First-principles data

| Compound | Functional | Remark | ω_max(Γ) [cm-1] |
|---|---|---|---|
| CrB-type BaPb | PBEsol | without LO-TO splitting | 103 |